Computed values

We ran LAK on 3C-SiC (remark: doubtful: it includes the strain energy of another functional's geometry) and found that its energy relative to the R3m structure is -0.30 meV/atom.